Calculated properties

Compound, Case, Theory, Remark, Result
dissociation of adsorbed Al(C2H5)Br into adsorbed AlBr and C2H5 on the Al-terminated (110) surface of D0₂₃ ZrAl3, -, harmonic transition-state theory on r²SCAN+rVV10//rev-vdW-DF2, the same calculation in rev-vdW-DF2 missed its lab check on barriers, "log10 of the forward rate constant in s⁻¹ (200 °C) 8.1; log10 of the forward rate constant in s⁻¹ (300 °C) 8.8; log10 of the forward rate constant in s⁻¹ (400 °C) 9.3; log10 of the backward rate constant in s⁻¹ (300 °C, per site at unit coverages) 11.9"
reaction ZrCpCl3* + SiH3* → ZrCpCl2* + SiH3Cl* on Si-terminated ZrSi2(021) (axes c < a < b), -, harmonic transition-state theory on rev-vdW-DF2, this method missed its lab check on barriers, "log10 of the forward rate constant in s⁻¹ (200 °C, per site at unit coverages) 1.0; log10 of the forward rate constant in s⁻¹ (300 °C, per site at unit coverages) 3.0; log10 of the forward rate constant in s⁻¹ (400 °C, per site at unit coverages) 4.3; log10 of the backward rate constant in s⁻¹ (300 °C, per site at unit coverages) 7.3"
H loss from SiH2Cl2* to give SiHCl2* and H* on the Si-terminated (110) facet of Mo3Si already carrying 14.8 F adatoms per nm², 1.35 nm² of surface per periodic cell, harmonic transition-state theory on RPBE//rev-vdW-DF2, "the surface itself rearranges; the layer rearranges into a lower form than its reference; it may split as it lands; the layer has a lower arrangement that the search missed; counts from the reactant's rearranged layer; may include a further rebuilding of the surface; the reactant is unbound in this method, so this means little", log10 of the forward rate constant in s⁻¹ (200 °C) -13.7; log10 of the forward rate constant in s⁻¹ (300 °C) -9.3; log10 of the forward rate constant in s⁻¹ (400 °C) -6.2
"H abstraction from adsorbed Ru(chd)(CO)3, giving Ru(cyclo[CH2CHCHCHCHCH])(CO)3* and H*, on ruthenium(10-15) bearing a NH precoverage of 5.9 nm⁻²", "1.69 nm² cell, chd: 1,3-cyclohexadiene", harmonic transition-state theory on r²SCAN+rVV10//rev-vdW-DF2, "the same calculation in rev-vdW-DF2 missed its lab check on clean surfaces' barriers; the layer rearranges into a higher form than its reference, and a lower one may exist; an adsorbed state may be short-lived; the search may have missed a lower arrangement of the layer; DFT didn't follow the whole path; may be too fast, as any rise to the separated fragments isn't counted", log10 of the forward rate constant in s⁻¹ (200 °C) 0.0; log10 of the forward rate constant in s⁻¹ (300 °C) 2.3; log10 of the forward rate constant in s⁻¹ (400 °C) 4.0
the reaction BF2* → BF* + F* on Rh(100), -, harmonic transition-state theory on r²SCAN+rVV10//rev-vdW-DF2, the same calculation in rev-vdW-DF2 missed its lab check on barriers, "log10 of the forward rate constant in s⁻¹ (200 °C) 5.3; log10 of the forward rate constant in s⁻¹ (300 °C) 6.5; log10 of the forward rate constant in s⁻¹ (400 °C) 7.4; log10 of the backward rate constant in s⁻¹ (300 °C, per site at unit coverages) 6.7"
reaction Mo(C6H6)2* → Mo(cyclo[CCHCHCHCHCH])(C6H6)* + H* on Si-terminated Mo5Si3(110), -, harmonic transition-state theory on RPBE//rev-vdW-DF2, -, "log10 of the forward rate constant in s⁻¹ (200 °C) -0.9; log10 of the forward rate constant in s⁻¹ (300 °C) 1.4; log10 of the forward rate constant in s⁻¹ (400 °C) 3.1; log10 of the backward rate constant in s⁻¹ (300 °C, per site at unit coverages) -8.4; log10 of the reaction probability per collision from the gas (300 °C) -14.1"
Si2Cl6(ads) → SiCl2SiCl3(ads) + Cl(ads) on Si-terminated CoSi2(111) at an EtCp precoverage of 2.7 nm⁻², 1.49 nm² of surface per periodic cell, harmonic transition-state theory on optB88-vdW//rev-vdW-DF2, "the same calculation in rev-vdW-DF2 missed its lab check on clean surfaces' barriers; the barrier may be too high, as the path starts above the reactants' lowest state; the layer rearranges into a higher form than its reference, and a lower one may exist; the barrier may be too low, as DFT didn't follow the whole path; may be too fast, as any rise to the separated fragments isn't counted", "log10 of the forward rate constant in s⁻¹ (200 °C) -3.2; log10 of the forward rate constant in s⁻¹ (300 °C) -0.3; log10 of the forward rate constant in s⁻¹ (400 °C) 1.7; log10 of the reaction probability per collision from the gas (300 °C, if the layer doesn't block it) -12.3"
SiH2I2* → SiH2I* + I* on Si-terminated NbSi2(10-12) with 5.2 I nm⁻² preadsorbed, 1.53 nm² of surface per periodic cell, harmonic transition-state theory on r²SCAN+rVV10//rev-vdW-DF2, "the same calculation in rev-vdW-DF2 missed its lab check on clean surfaces' barriers; the surface itself rearranges; a lower path, on which other bonds change too, may exist", log10 of the forward rate constant in s⁻¹ (200 °C) -0.9; log10 of the forward rate constant in s⁻¹ (300 °C) 1.4; log10 of the forward rate constant in s⁻¹ (400 °C) 2.9
"H loss from cyclo[CH(O)CHCHCHCHCH]* to the surface, giving cyclo[CCHCHCH(O)CHCH]* + H*, on Ir(100)", -, harmonic transition-state theory on rev-vdW-DF2, this method missed its lab check on barriers, "log10 of the forward rate constant in s⁻¹ (200 °C) 7.1; log10 of the forward rate constant in s⁻¹ (300 °C) 8.0; log10 of the forward rate constant in s⁻¹ (400 °C) 8.7; log10 of the backward rate constant in s⁻¹ (300 °C, per site at unit coverages) 7.2"
reaction Hf(N(CH3)2)(NH2)(Cp)* → Hf(NH2)(Cp)* + N(CH3)2* on Hf/N-terminated HfN(100), -, harmonic transition-state theory on RPBE//rev-vdW-DF2, -, "log10 of the forward rate constant in s⁻¹ (200 °C) 1.8; log10 of the forward rate constant in s⁻¹ (300 °C) 3.8; log10 of the forward rate constant in s⁻¹ (400 °C) 5.2; log10 of the backward rate constant in s⁻¹ (300 °C, per site at unit coverages) 2.6"
the reaction Al(N(CH3)2)F* → AlF* + N(CH3)2* on Al-terminated Ni2Al3(10-11), -, harmonic transition-state theory on optB88-vdW//rev-vdW-DF2, the same calculation in rev-vdW-DF2 missed its lab check on barriers, "log10 of the forward rate constant in s⁻¹ (200 °C) 5.1; log10 of the forward rate constant in s⁻¹ (300 °C) 6.5; log10 of the forward rate constant in s⁻¹ (400 °C) 7.4; log10 of the backward rate constant in s⁻¹ (300 °C, per site at unit coverages) 4.6"
RuCl4* → RuCl3* + Cl* on Al-terminated RuAl(100) with 5.6 Cl nm⁻² preadsorbed, 1.07 nm² of surface per periodic cell, harmonic transition-state theory on rev-vdW-DF2, "this method missed its lab check on clean surfaces' barriers; the barrier may be too high, as the path starts above the reactants' lowest state; the layer rearranges into a higher form than its reference, and a lower one may exist; the search may have missed a lower arrangement of the layer; may be too fast, as any rise to the separated fragments isn't counted", "log10 of the forward rate constant in s⁻¹ (200 °C) 3.8; log10 of the forward rate constant in s⁻¹ (300 °C) 5.5; log10 of the forward rate constant in s⁻¹ (400 °C) 6.7; log10 of the reaction probability per collision from the gas (300 °C, if the layer doesn't block it) 0.0"